Crystal  Space group  System  Method  Remark  Result
NiSi  Pnma, orthorhombic  Mn_{Ni} defect  DFT (PBEsol)  not checked against measurements  formation energy relative to the most stable Mn site in the extreme Ni-rich limit, where a native defect has zero formation energy 0.14 eV; formation energy relative to the most stable Mn site in the extreme Si-rich limit, where a native defect has zero formation energy 0.00 eV; defect formation energy relative to the lowest-energy Mn site, with chemical potentials halfway between their extremes 0.00 eV
TiSi2  Fddd, orthorhombic  Mn_{Si} defect, cell axes in order of increasing length a, b, c  RPBE  not checked against measurements  formation energy relative to the most stable Mn site in the extreme Ti-rich limit, where a native defect has zero formation energy 0.00 eV; formation energy relative to the most stable Mn site in the extreme Si-rich limit, where a native defect has zero formation energy 4.45 eV; defect formation energy relative to the lowest-energy Mn site, with chemical potentials halfway between their extremes 1.92 eV
CoSi2  Fm-3m, cubic  Mn_{i} defect  RPBE  not checked against measurements  formation energy relative to the most stable Mn site in the extreme Co-rich limit, where a native defect has zero formation energy 0.00 eV; formation energy relative to the most stable Mn site in the extreme Si-rich limit, where a native defect has zero formation energy 0.00 eV; defect formation energy relative to the lowest-energy Mn site, with chemical potentials halfway between their extremes 0.00 eV
CuAl2  I4/mcm, tetragonal  Mn_{Al} defect  DFT (PBEsol)  not checked against measurements  formation energy relative to the most stable Mn site in the extreme Cu-rich limit, where a native defect has zero formation energy 0.00 eV; formation energy relative to the most stable Mn site in the extreme Al-rich limit, where a native defect has zero formation energy 1.18 eV; defect formation energy relative to the lowest-energy Mn site, with chemical potentials halfway between their extremes 0.52 eV